With r2SCAN0, we obtain for Ba₇Ca₈GeO₁₆ (#31) an E_f of -2.84 eV per atom.